First-principles data

Calculations on the hafnium gallium nitride Hf2Ga2N (P4/nmm) with r²SCAN yield a theoretical density of 9.36 g/cm^3, a formation energy with respect to competing phases of 390 meV per atom, an E_coh of 5.32 eV per atom and an electronic density of states at the Fermi level N(E_F) of 0.31 per eV per atom. In experiments on NbO2 (I41/a), the density is 5.9 g/cm³ (single crystal, 293 K) and the cohesive energy is 6.9272 eV per atom (tetragonal, 0 K). Calculations on α-NbO2 (I41/a) with r²SCAN yield a theoretical density of 5.88 g/cm^3, a formation energy with respect to competing phases of -20 meV per atom and an E_coh of 6.83 eV per atom. As measured, Ag2CdSnSe4 (orthorhombic, Cmc21) has a density of 5.821 g/cm³ (calculated from X-ray lattice parameters). Calculations on the silver cadmium tin selenide Ag2CdSnSe4 (P-42m) with r²SCAN yield a theoretical density of 5.65 g/cm^3, a formation energy with respect to competing phases of 8 meV per atom and an E_coh of 2.93 eV per atom. With r2SCAN+rVV10, we obtain for MnGeS3 (C222_1) a theoretical density of 3.30 g/cm^3, a formation energy with respect to competing phases of 21 meV per atom and an E_coh of 4.02 eV per atom. Calculations on the platinum telluride PtTe (R-3m) with r²SCAN yield a theoretical density of 11.34 g/cm^3, a formation energy with respect to competing phases of -12 meV per atom, an E_coh of 4.36 eV per atom and an electronic density of states at the Fermi level N(E_F) of 0.45 per eV per atom. Calculations on ScIr5SnB3 (Pmc21) with r²SCAN yield a theoretical density of 14.35 g/cm^3, a formation energy with respect to competing phases of 121 meV per atom, an E_coh of 6.59 eV per atom and an electronic density of states at the Fermi level N(E_F) of 0.22 per eV per atom. With r2SCAN+U, we obtain for Y2FeRuO7 (Imma) a theoretical density of 5.70 g/cm^3 and an electronic density of states at the Fermi level N(E_F) of 0.008 per eV per atom. With r2SCAN+rVV10, we obtain for Sb4As2Te3 (C2/m) a theoretical density of 6.45 g/cm^3, a formation energy with respect to competing phases of 64 meV per atom, an E_coh of 2.77 eV per atom and an electronic density of states at the Fermi level N(E_F) of 0.28 per eV per atom. Calculations on the yttrium rhodium osmium sulfide YRhOsS5 (C2/m) with r2SCAN+rVV10 yield a theoretical density of 6.61 g/cm^3, a formation energy with respect to competing phases of 84 meV per atom, an E_coh of 5.34 eV per atom and an electronic density of states at the Fermi level N(E_F) of 0.12 per eV per atom. Calculations on the copper fluoride CuF (Fm-3m) with r²SCAN yield a theoretical density of 6.04 g/cm^3, an E_coh of 3.34 eV per atom and an electronic density of states at the Fermi level N(E_F) of 0.616 per eV per atom. With r²SCAN, we obtain for AlGe3MoN5 (P1) a theoretical density of 5.53 g/cm^3, a formation energy with respect to competing phases of 18 meV per atom, an E_coh of 5.00 eV per atom and an electronic density of states at the Fermi level N(E_F) of 0.04 per eV per atom. Calculations on the chromium molybdenum oxide Cr2MoO6 (Pbcn) with r²SCAN yield a theoretical density of 5.33 g/cm^3, a formation energy with respect to competing phases of 53 meV per atom and an E_coh of 5.53 eV per atom. Calculations on the Mn-Fe-Al compound MnFe3Al8 (P4/mmm) with r²SCAN yield a theoretical density of 4.73 g/cm^3, a formation energy with respect to competing phases of 24 meV per atom, an E_coh of 4.06 eV per atom and an electronic density of states at the Fermi level N(E_F) of 0.10 per eV per atom. With r2SCAN+U, we obtain for the aluminum chromium oxide AlCr4O12 (R3c) a theoretical density of 2.84 g/cm^3 and a formation energy with respect to competing phases of -10 meV per atom. With r²SCAN, we obtain for the cobalt aluminum boride Co3Al2B2 (Cmmm) a theoretical density of 6.20 g/cm^3, a formation energy with respect to competing phases of 46 meV per atom, an E_coh of 5.16 eV per atom and an electronic density of states at the Fermi level N(E_F) of 0.29 per eV per atom. Calculations on Pt2TeSe4 (P31m) with r2SCAN+rVV10 yield a theoretical density of 8.81 g/cm^3, a formation energy with respect to competing phases of 20 meV per atom, an E_coh of 4.01 eV per atom and an electronic density of states at the Fermi level N(E_F) of 0.17 per eV per atom. With r2SCAN+rVV10, we obtain for Cu7P (Fm-3m) (no spin) a theoretical density of 8.63 g/cm^3, an E_coh of 4.04 eV per atom and an electronic density of states at the Fermi level N(E_F) of 0.27 per eV per atom. With r²SCAN, we obtain for W3Pb (Pm-3n) a theoretical density of 18.25 g/cm^3, a formation energy with respect to competing phases of 826 meV per atom, an E_coh of 5.85 eV per atom and an electronic density of states at the Fermi level N(E_F) of 0.55 per eV per atom. With r²SCAN, we obtain for the La-Co-Bi compound La2CoBi4 (P-4m2) a theoretical density of 9.20 g/cm^3, a formation energy with respect to competing phases of 93 meV per atom, an E_coh of 3.76 eV per atom and an electronic density of states at the Fermi level N(E_F) of 0.41 per eV per atom. With r2SCAN+rVV10, we obtain for Ga2Se2S (Cc) a theoretical density of 4.66 g/cm^3 and an E_coh of 3.64 eV per atom. Calculations on the beryllium bismuth phosphide Be3Bi2P4 (P1) with r2SCAN+rVV10 yield a theoretical density of 5.22 g/cm^3, a formation energy with respect to competing phases of 69 meV per atom, an E_coh of 3.66 eV per atom and an electronic density of states at the Fermi level N(E_F) of 0.06 per eV per atom. With r2SCAN+rVV10, we obtain for the zirconium tin oxide Zr2SnO6 (P2_1/c) a theoretical density of 6.12 g/cm^3, a formation energy with respect to competing phases of 49 meV per atom and an E_coh of 6.75 eV per atom. Calculations on Li2MnNb2O5 (R3m) with r2SCAN+U yield a theoretical density of 5.52 g/cm^3 and a formation energy with respect to competing phases of 51 meV per atom. Calculations on the copper nickel tungsten sulfide Cu2NiWS6 (P2_1) with r2SCAN+rVV10 yield a theoretical density of 4.64 g/cm^3, a formation energy with respect to competing phases of 75 meV per atom and an E_coh of 4.46 eV per atom. Calculations on the thorium cadmium arsenide Th5CdAs4 (I4/m) with r2SCAN+rVV10 yield a theoretical density of 9.43 g/cm^3, a formation energy with respect to competing phases of 86 meV per atom, an E_coh of 5.76 eV per atom and an electronic density of states at the Fermi level N(E_F) of 0.51 per eV per atom. Calculations on the gallium rhenium iodide GaReI6 (P-1) with r2SCAN+rVV10 yield a theoretical density of 5.52 g/cm^3, a formation energy with respect to competing phases of 7 meV per atom and an E_coh of 2.77 eV per atom. With r²SCAN, we obtain for HfMoRu (P-3m1) a theoretical density of 12.67 g/cm^3, a formation energy with respect to competing phases of 247 meV per atom, an E_coh of 6.43 eV per atom and an electronic density of states at the Fermi level N(E_F) of 0.34 per eV per atom. Calculations on CBi2 (Fmmm) with r2SCAN+rVV10 yield a theoretical density of 7.90 g/cm^3, a formation energy with respect to competing phases of 780 meV per atom, an E_coh of 3.49 eV per atom and an electronic density of states at the Fermi level N(E_F) of 0.14 per eV per atom. Calculations on the rhodium zinc arsenide RhZn3As3 (P6_3/mmc) with r2SCAN+rVV10 yield a theoretical density of 7.26 g/cm^3, a formation energy with respect to competing phases of 295 meV per atom, an E_coh of 2.92 eV per atom and an electronic density of states at the Fermi level N(E_F) of 0.21 per eV per atom. With r²SCAN, we obtain for the cobalt tin silicide CoSn2Si2 (P1) a theoretical density of 5.34 g/cm^3, a formation energy with respect to competing phases of 68 meV per atom, an E_coh of 4.29 eV per atom and an electronic density of states at the Fermi level N(E_F) of 0.23 per eV per atom. With r2SCAN+rVV10, we obtain for Re3SiAs6 (I4/mmm) a theoretical density of 10.45 g/cm^3, a formation energy with respect to competing phases of 49 meV per atom and an E_coh of 4.81 eV per atom. Calculations on the barium lanthanum oxide BaLaO2 (Fd-3m) with r²SCAN yield a theoretical density of 6.78 g/cm^3, a formation energy with respect to competing phases of 65 meV per atom, an E_coh of 5.85 eV per atom and an electronic density of states at the Fermi level N(E_F) of 0.35 per eV per atom.